According to r2SCAN, CaCuGe3 [I4mm] has an enthalpy of formation of -0.28 eV atom⁻¹.